Simulation summary

O-doped GaN (P63mc, 1.39% of N sites substituted, 6.1×10²⁰ cm⁻³), regular array of uncharged dopant atoms, r2SCAN-optimized cell of the undoped host, site point group 3m | r2SCAN (remark: not checked against measurements) | mean nearest-neighbor distance of O 2.026 Å | shortest nearest-neighbor distance of O 2.023 Å | longest nearest-neighbor distance of O 2.037 Å | displacement of O from the lattice site 0.00 Å | mean nearest-neighbor distance of the replaced atom in the undoped host 1.948 Å
F-43m GaAs containing 8.1×10²⁰ cm⁻³ of O_As defects (3.7% of As sites), regular array of uncharged dopant atoms, r2SCAN-optimized cell of the undoped host, site point group -43m | r2SCAN (remark: not checked against measurements) | mean nearest-neighbor distance of O 2.184 Å | displacement of O from the lattice site 0.00 Å | mean nearest-neighbor distance of the replaced atom in the undoped host 2.454 Å